First-principles data

Crystal, Space group, Case, Functional, Remark, Result
Y2Ti2GeSi, "P4mm, tetragonal", "neutral missing Ti atom (v(Ti)), 24-atom cell", rSCAN, -, density of states within about 0.4 eV of the Fermi level 1.038 states/eV per atom
4H-Ag, -, -, TPSS, doubtful, density of states within about 0.4 eV of the Fermi level 0.270 states/eV per atom
TaWSe4, "Pmmn, orthorhombic", -, AM05, doubtful, density of states within about 0.4 eV of the Fermi level 0.453 states/eV per atom
Na2IrO3, C2/m, "Bi substituting for Ir, 16.7% Bi", LDA, -, density of states within about 0.4 eV of the Fermi level 0.458 states/eV per atom; spin polarisation near the Fermi level -23.43 %; net spin moment of the cell 3.474 μB; largest spin moment on one atom 0.534 μB